DFT results

1. aqueous cleavage of the Si-O bond of SiF3-OAl(OH)3⁻ (a cluster model of a silicate of Al) by acid hydrolysis with H3O⁺, 3 extra explicit H2O, [etchant] = 1 M, associative pathway: PBE0-D3(BJ)/SMD//B3LYP-D4 (remark: this method missed its lab check; includes the metal's uptake of water; the metal may hold too few waters; forms with a further bridge, which can be much lower, were left out) Gibbs energy of the product complex relative to the separated reactants (25 °C) 5.8 kJ/mol
2. neutral Si–N hydrolysis of SiF3-NHSi(NH2)3 (Si3N4 cluster model) in water, extra explicit H2O: 3, medium: pure water, mechanism: associative: PBE0-D3(BJ)/SMD//B3LYP-D4 (remark: this method missed its lab check) Gibbs energy of the product complex relative to the separated reactants (25 °C) -53.4 kJ/mol
3. Ga-O bond-breaking step in the wet etch of Ga(OH)2(H2O)-OSi(OH)3 (cluster model of Ga silicate) by aqueous HF with H3O⁺, via initial addition of the incoming ligand to the metal, 1 M etchant as a preformed complex, 3 added explicit waters: r2SCAN-D4/SMD//B3LYP-D4 (remark: this method missed its lab check; includes the metal's uptake of water; the metal may hold too few waters; forms with a further bridge, which can be much lower, were left out) Gibbs energy of the product complex relative to the separated reactants (25 °C) -45.3 kJ/mol
4. H2SO5 oxidation of the Ge–Ge linkage of GeH(OH)2-GeH3 (a molecular model of germanium) in water, 3 extra waters included explicitly, relative to the preassociated etchant at 1 M, multistep oxidation path: LC-ωPBE-D3(BJ)/SMD//B3LYP-D4 (remark: this method missed its lab check) Gibbs energy of the product complex relative to the separated reactants (25 °C) -386.0 kJ/mol